Simulation summary

| compound | case | theory | remark | result |
|---|---|---|---|---|
| Rh(111) with 1.0 F/nm² on the terrace | etch step *RhF + *F → RhF2(g) (the Rh is an adatom, and takes F from the terrace), 0.99 nm² cell | RPBE//r2SCAN+rVV10 | not checked against measurements; its electronic state is in doubt; r2SCAN+rVV10's magnetism here may be an artefact | reaction energy (to the adsorbed products, before desorption) -0.14 eV |
| fluorinated α-Al2O3 (0001) surface with an F coverage of 15.3 nm⁻² | ligand transfer F* + AlCl3 → Cl* + AlFCl2, which hands Cl to a top Al atom (originally bonded to 3 O and 3 F), 1.37 nm² cell | HSE06-D3(BJ)//r2SCAN+rVV10 | not checked against measurements; a surface atom is also pulled from its site; the product has a lower form | reaction energy (from the separated reactants to the separated products) 2.54 eV; desorption energy of the gaseous product 1.77 eV |
| clean (100)-oriented TiN surface | reaction MoF6 → MoF5* + F*, 1.16 nm² cell | r2SCAN+rVV10 | not checked against measurements; the path was followed in a higher electronic state | reaction energy (from the separated reactants to the adsorbed products) -7.09 eV |
| bare Ru(0001) | reaction Ru(tmm)(CO)3 → C7H5O3Ru* + H* (by C-H scission; Ru(tmm)(CO)3 = tricarbonyl(trimethylenemethane)ruthenium) at a full inhibitor layer of C6H6 (bound by C6H6 → C6H6*; 2.5 per nm²), 1.57 nm² cell | rev-vdW-DF2//r2SCAN+rVV10 | not checked against measurements; includes a rearrangement of the surface; the inhibitors move aside, over an unknown barrier | reaction energy (from the separated reactants to the adsorbed products) -1.91 eV |
| H-covered Ge(110) | reaction H(g) + H* → H2(g) (abstraction by a radical) at a surface Ge atom, 1.36 nm² cell | r2SCAN+rVV10 | not checked against measurements | reaction energy (from the separated reactants to the separated products) -1.50 eV; reaction energy (from the separated reactants to the adsorbed products, before desorption) -1.53 eV; desorption energy of the gaseous product 0.03 eV |
| bond scission of adsorbed BOH that gives OH* and B* on molybdenum (110) | - | RPBE//rev-vdW-DF2 | not checked against measurements | reaction energy (each species adsorbed separately) 0.30 eV |
| low-k organosilicate glass (SiCOH) with a 2:3 CH3:Si ratio (Si27C18O45H54 supercell) | reaction Si-O + HCl → Si-Cl + H-O of one molecule with one Si-O bond, at one 1.65 Å bond picked for a low transition state, with the attacked Si bonded to 3 O and 1 C, and the leaving O to 2 Si at an angle of 127° to the bond | PBE0-D3(BJ) on r2SCAN+rVV10 geometries | the same calculation in r2SCAN+rVV10 missed its lab check on reaction energies; the glass is a bond-switching model | reaction energy (from the free gas and the empty glass, negative if favourable) 0.02 eV |
| the reaction SiI2CH3* → CH3* + SiI2* on Si-terminated PtSi(011) (axes b < a < c) | - | RPBE//rev-vdW-DF2 | not checked against measurements | reaction energy (each species adsorbed separately) -0.11 eV |
| surface reaction CH3F_ads → CH3_ads + F_ads on IrAl(110), Al/Ir termination | - | RPBE//rev-vdW-DF2 | not checked against measurements | reaction energy (each species adsorbed separately) -0.94 eV |
| conversion of Mo(NH2)F2* and H* to Mo(NH2)F* and HF* on the mixed Mo–N termination of β-Mo2N(001) | - | optB88-vdW//rev-vdW-DF2 | this method puts whole depositions too far uphill | reaction energy (each species adsorbed separately) 1.39 eV |
| splitting of chemisorbed SiBrCl into adsorbed SiCl and a bromine adatom on Si-terminated C54-type TiSi2(111) | - | rev-vdW-DF2 | not checked against measurements | reaction energy (each species adsorbed separately) 0.00 eV |
| reaction Ir(EtCp)* → Ir(cyclo[C(CHCH3)CHCHCHCH])* + H* on Ir(111) | - | r2SCAN+rVV10//rev-vdW-DF2 | this method puts whole depositions too far uphill | reaction energy (each species adsorbed separately) 0.04 eV |
| amorphous Ta2O5 surface bearing 4.7 OH groups per nm² | reaction O-H* + HfI4 → O-HfI3* + HI, 1.27 nm² cell | r2SCAN+rVV10 | not checked against measurements; one patch of a glass that a learned potential made; the slab has a lower form | reaction energy (from the separated reactants to the adsorbed products) -2.30 eV; reaction energy (from the separated reactants to the separated products) -1.75 eV; desorption energy of the gaseous product 0.55 eV |
| bare W(110) | reaction EtI → C2H5* + I* (EtI = iodoethane), 1.13 nm² cell | RPBE//r2SCAN+rVV10 | not checked against measurements | reaction energy (from the separated reactants to the adsorbed products) -2.01 eV |
| amorphous Si3N4 with 4.3×10¹⁴ cm⁻² NH2 and 4.3×10¹⁴ cm⁻² NH | reaction Mo(CO)6 → Mo(CO)5* + CO at a full inhibitor layer of benzenethiol (bound by PhSH + NH2* → C6H5S* + NH3; 3.4 per nm²), less one molecule per cell,, 1.16 nm² cell | optB88-vdW//r2SCAN+rVV10 | not checked against measurements; its edge-sharing tetrahedra may be unusually reactive; one patch of a glass that a learned potential made; the slab has a lower form | reaction energy (from the separated reactants to the adsorbed products) -0.07 eV; reaction energy (from the separated reactants to the separated products) 0.08 eV |
| cleavage of SiCl3CH3* into CH3* and SiCl3* on MnP-type RhSi(011) terminated by Si (axis convention b < a < c) | - | optB88-vdW//rev-vdW-DF2 | not checked against measurements | reaction energy (each species adsorbed separately) -0.87 eV |
| the reaction SiH2N(C(CH3)(NCH(CH3)2))(CH(CH3)2)* → iPr-amd* + SiH2* on Cu(111) | iPr-amd: N,N'-diisopropylacetamidinate | r2SCAN+rVV10//rev-vdW-DF2 | not checked against measurements | reaction energy (each species adsorbed separately) 0.35 eV |
| the reaction CH2NH* → CH2* + NH* on Co/Si-terminated CoSi(100) | - | r2SCAN+rVV10//rev-vdW-DF2 | not checked against measurements; the slab's lower magnetic state isn't used | reaction energy (each species adsorbed separately) 0.35 eV |
| chlorinated (110) face of rutile-phase TiO2 carrying 2.6 terminally bound and 2.6 bridge-bonded chlorine atoms per nm² | etch step *TiCl2 + *O + HF(g) + H2O(g) → *TiCl2-F + *O-H + H2O(g) (HF splitting its H-F bond over TiCl2 and O, with H2O as the proton's relay), at a site where one Ti atom starts bonded to O at 1.83, O at 1.84, O at 1.96, O at 2.01, Cl at 2.47, Cl at 2.50 Å, 1.15 nm² cell | HSE06-D3(BJ)//r2SCAN+rVV10 | not checked against measurements; includes the strain of a crowded layer; other bonds change too; sensitive to the slab's thickness; the product isn't quite the equation's | reaction energy (from the separated reactants to the separated products) -0.44 eV; reaction energy (from the separated reactants to the adsorbed products, before desorption) -1.27 eV; desorption energy of the gaseous product 0.82 eV |
| amorphous SiO2 with 4.1 OH per nm² | reaction O-H* + AlMe2(OiPr) → O-AlMe2* + iPrOH (AlMe2(OiPr) = isopropoxodimethylaluminium), 1.45 nm² cell | r2SCAN+rVV10 | not checked against measurements; one patch of a glass that a learned potential made; the slab has a lower form | reaction energy (from the separated reactants to the adsorbed products) -2.08 eV; reaction energy (from the separated reactants to the separated products) -1.16 eV; desorption energy of the gaseous product 0.92 eV |
| surface decomposition of CH2N* to CH2* + N* on the Al termination of RuAl(100) | - | RPBE//rev-vdW-DF2 | not checked against measurements | reaction energy (each species adsorbed separately) 0.27 eV |
| reaction Sc(acac)2* → Sc(acac)* + acac* on Al/Sc-terminated Al3Sc(111) | acac: acetylacetonate | r2SCAN+rVV10//rev-vdW-DF2 | this method puts whole depositions too far uphill | reaction energy (each species adsorbed separately) 0.66 eV |
| the reaction CH2NCH2* → CH2NCH* + H* on Ni-terminated δ-Ni2Si(100) (axes b < a < c) | - | optB88-vdW//rev-vdW-DF2 | not checked against measurements | reaction energy (each species adsorbed separately) 0.43 eV |
| Rh(CH3C(O)CC(CH3)O)* → Rh* + CH3C(O)CC(CH3)O* over the Al/Rh-terminated RhAl (110) surface | - | optB88-vdW//rev-vdW-DF2 | this method puts whole depositions too far uphill | reaction energy (each species adsorbed separately) 0.04 eV |
| the reaction SiH2F2* → SiHF2* + H* on Si-terminated CoSi2(111) | - | r2SCAN+rVV10//rev-vdW-DF2 | not checked against measurements | reaction energy (each species adsorbed separately) -1.26 eV |
| a-BN with sp² hybridization | reaction B-N + H2 → B-H + H-N of one molecule with one B-N bond, at one 1.48 Å bond picked for a low transition state, with the attacked B bonded to 3 N, and the leaving N to 3 B at angles of 102° and 143° to the bond | r2SCAN on r2SCAN+rVV10 geometries | the same calculation in r2SCAN+rVV10 missed its lab check on reaction energies; the glass is a bond-switching model; other bonds change too | reaction energy (from the free gas and the empty glass, negative if favourable) -1.50 eV |
| reaction Mo(N(CH3)2)4* → Mo(CH3NCH2)(N(CH3)2)3* + H* on Si-terminated hexagonal MoSi2(10-11) | - | optB88-vdW//rev-vdW-DF2 | this method puts whole depositions too far uphill | reaction energy (each species adsorbed separately) -0.39 eV |
| Cu2O(100) with 5.6 bridging OH per nm² (a model of copper's native oxide) | reaction O-H* + Zr(NMe2)4 → O-Zr(NMe2)3* + HNMe2 (Zr(NMe2)4 = tetrakis(dimethylamido)zirconium), 1.43 nm² cell | r2SCAN+rVV10 | not checked against measurements | reaction energy (from the separated reactants to the adsorbed products) -2.41 eV; reaction energy (from the separated reactants to the separated products) -1.78 eV; desorption energy of the gaseous product 0.62 eV |
| Si(110):H with one H per top Si | etch step (*Si)SiF3 + F(g) → *Si• + SiF4(g) (F• breaking the last Si-Si back bond; once the site has reacted with 2 HF), 1.25 nm² cell | HSE06-D3(BJ)//r2SCAN+rVV10 | not checked against measurements | reaction energy (from the separated reactants to the separated products) -5.03 eV; reaction energy (from the separated reactants to the adsorbed products, before desorption) -5.30 eV; desorption energy of the gaseous product 0.27 eV |
| the reaction Cu(CH3C(CH2)CH3)* → Cu* + CH3C(CH2)CH3* on Al-terminated θ-CuAl2(001) | - | RPBE//rev-vdW-DF2 | this method puts whole depositions too far uphill; the surface itself rearranges | reaction energy (each species adsorbed separately) 0.28 eV |